Calculated properties

With harmonic transition-state theory on optB88-vdW//rev-vdW-DF2, we obtain for the reaction Ru(acac)(CO)2* → Ru(CO)2* + acac* on Al-terminated RuAl(100) (acac: acetylacetonate) (remark: the same calculation in rev-vdW-DF2 missed its lab check on barriers; an earlier saddle may be higher) a log10 of the forward rate coefficient in s⁻¹ at 200 °C of 11.3, a log10 of the forward rate coefficient in s⁻¹ at 300 °C of 11.7, a log10 of the forward rate coefficient in s⁻¹ at 400 °C of 12.1 and a log10 of the site-normalized backward rate constant in s⁻¹ at unit coverages, 300 °C of 9.0.
Calculations on an O interstitial in ordered In0.125Al0.875N in Cm (ordered alloy) with HSE06 (remark: a lower state may be missing; the host's gap may be too narrow; this method missed its lab check) yield a (0/+) CTL above the VBM of 1.29 eV, a (0/+) CTL below the CBM of 3.26 eV, a (2-/0) CTL above the VBM of 2.93 eV and a (2-/0) CTL below the CBM of 1.62 eV.
Calculations on the reaction CHOH* → HCO* + H* on N/Ti-terminated TiN(100) with harmonic transition-state theory on optB88-vdW//rev-vdW-DF2 (remark: the same calculation in rev-vdW-DF2 missed its lab check on barriers) yield a log10 of the forward rate coefficient in s⁻¹ at 200 °C of 8.1, a log10 of the forward rate coefficient in s⁻¹ at 300 °C of 8.9, a log10 of the forward rate coefficient in s⁻¹ at 400 °C of 9.5 and a log10 of the site-normalized backward rate constant in s⁻¹ at unit coverages, 300 °C of 6.0.
With HSE06 (partly with r2SCAN force constants) + T-matrix and Boltzmann transport, we obtain for a Zn-for-Si substitution in β-SiC (neutral defect with 2 unpaired electrons, concentration 1 × 10²⁰ cm⁻³) (remark: the same calculation in r2SCAN missed its lab check; leaves out scattering by the defect's spin or reorientation; rough, as its spin state depends on the k-points) an average inverse relaxation time for phonon-defect scattering at 2 THz of 1.3 ns⁻¹, an average inverse relaxation time for phonon-defect scattering at 3 THz of 16 ns⁻¹, an average inverse relaxation time for phonon-defect scattering at 4 THz of 480 ns⁻¹, an average inverse relaxation time for phonon-defect scattering at 6 THz of 160 ns⁻¹, an average inverse relaxation time for phonon-defect scattering at 8 THz of 120 ns⁻¹ and an average inverse relaxation time for phonon-defect scattering at 12 THz of 85 ns⁻¹.
With ωB97M-V//ωB97X-D3(BJ), we obtain for gas-phase CO elimination from AlH3(CO)⁻ yielding AlH3⁻ (remark: not checked against measurements) a dissociation energy D_0 of 0.80 eV.
With r2SCAN ΔSCF on r2SCAN+rVV10 geometries, we obtain for a Mo atom (in F5Mo; bonded to 5 F, and to N of the surface) of the adsorbed product of the step N-H* + MoF6 → N-MoF5* + HF on β-Si3N4(0001) with 6.0 NH2 and 6.0 NH per nm² (coverage 0.67 per nm²) (remark: its lab check passed, but had no case like this; its calibration, in a metal, may not carry over; the product may have lower forms; less sure, as electrons probably drifted into a level that the hole pulls down; functionals disagree widely; less sure for a transition metal in a compound) a Mo 3d5/2 binding energy (referenced to the vacuum level of the adsorbate-free surface, calibrated to one measured line) of 236.44 eV.
With r2SCAN, we obtain for O diffusing interstitially in CoSi in P213 (rate-limiting transition state for 3D diffusion, O with 2 Si and 1 Co neighbors) (remark: rough, from a coarse k-mesh) a defect relaxation volume of 11.5 Å^3.
With RPBE on rescaled rev-vdW-DF2 geometries, we obtain for magnesium incorporated at one Si lattice site 0.4 Å beneath the TaSi2(10-12) surface (Si-terminated) (remark: the same calculation in rev-vdW-DF2 missed its lab check on pure metals) an energy to replace one silicon atom with magnesium using the elemental solids as reservoirs of 0.52 eV and an energy of segregation from the corresponding site 4.2 Å deep to this site (negative if favorable) of -1.05 eV.
With r2SCAN, we obtain for the non-dissociated 60° dislocation in Ge in Fd-3m (Burgers vector 1/2⟨110⟩, line along ⟨110⟩, glide plane (111), core structure: glide set, with a 5/7 ring and its core atoms paired along the line, dipole array with cores 20 Å apart) (remark: not checked against measurements; the cell has little or no gap, so it may not be converged; depends a little on where the elastic correction puts the line) a dislocation core energy per unit length (core radius r_c = b) of 0.198 eV/Å.
With r2SCAN ΔSCF, we obtain for a Zn atom (with a share of the trapped electrons; neighbours O at 2.00, 2.18 and 2.19 Å; nearest metal In at 2.56 Å; 1.62 Å from the defect) at an O vacancy holding one H (charge -1; as H on metal; the missing O was bonded to 1 In and 2 Zn; nearest metals Zn at 1.6 Å, Zn at 1.9 Å, In at 2.0 Å, Zn at 3.0 Å and Zn at 3.1 Å) in amorphous InGaZnO_x (In/Ga/Zn molar ratio 1/1/2) (remark: not checked against measurements; a learned potential made the glass; it may ionize in a larger cell; metals trap two of the electrons, and in HSE06 such forms are almost never as stable as charge +1; without the cell's charged background, about 0.2 eV higher per unit of positive charge) a Zn 2p chemical shift in binding energy, referenced to the average of all Zn sites in the defect-free film of 0.00 eV.
With ωB97X-D3(BJ), we obtain for gaseous AlMe2(NMe3)⁺ (singlet, cation of: dimethyl(trimethylamine)aluminium) a net Hirshfeld charge on the Al atom of 0.66 e, a Hirshfeld charge on each CH3 ligand of -0.10 e and a Hirshfeld charge on the trimethylamine ligand of 0.53 e.
Calculations on Pb_S defect in a free-standing 2H-WS2 monolayer with HSE06 (remark: a lower bound, as the guest's own compounds aren't counted; not checked against measurements) yield a ΔE_f, neutral charge state, W-rich, Pb supplied by fcc Pb of 1.90 eV and a ΔE_f, neutral charge state, S-rich, Pb supplied by fcc Pb of 3.27 eV.
Calculations on an In atom (bonded to 5 O; 3.25 Å from the defect) at interstitial H (charge -1; as a hydroxyl; nearest metals Ga at 2.4 Å, In at 2.6 Å, Ga at 2.7 Å, Zn at 2.8 Å and In at 3.3 Å) in a-InGaZnO4 with HSE06 on r2SCAN geometries (remark: such values missed their lab check, which had only other elements; a learned potential made the glass; it may ionize in a larger cell; metals trap two of the electrons, and in HSE06 such forms are almost never as stable as charge +1) yield a ¹¹⁵In NMR quadrupolar coupling parameter C_Q of 149 MHz.
Calculations on the band of the symmetric Si-H stretch of SiH3 bonded to Si (one mode per cell) at the reacting site after the step SiH3Cl(g) → SiH3* + Cl* (at two bonded surface atoms (bare Si and bare Si)) on otherwise H-covered Si(110) (1.3 nm² cell) with PBEsol (remark: the product may have lower forms) yield a ⟨d⟩ of the stretching bonds of 1.501 Å.
Calculations on a Ga atom (bonded to 4 O; 3.43 Å from the defect) at an O vacancy (charge +2; the missing O was bonded to 3 Ga; nearest metals Ga at 2.2 Å, Ga at 2.4 Å, Ga at 2.7 Å, Ga at 3.4 Å and Ga at 3.5 Å) in a-Ga2O3 with HSE06 on r2SCAN geometries (remark: such values missed their lab check; a learned potential made the glass) yield a nuclear quadrupole coupling constant C_Q of ⁷¹Ga of 22.2 MHz.
Calculations on the Langmuir–Hinshelwood reaction of Ta(NH2)F3* with H* yielding Ta(NH2)F2* and HF* on N-terminated epsilon-TaN(10-11) with harmonic transition-state theory on r2SCAN+rVV10//rev-vdW-DF2 (remark: the same calculation in rev-vdW-DF2 missed its lab check on barriers; freeing the products takes more than this barrier; a reactant or product has no intact minimum) yield a log10 of the forward rate constant in s⁻¹ at 200 °C, per site at unit coverages of -19.0, a log10 of the forward rate constant in s⁻¹ at 300 °C, per site at unit coverages of -13.3 and a log10 of the forward rate constant in s⁻¹ at 400 °C, per site at unit coverages of -9.3.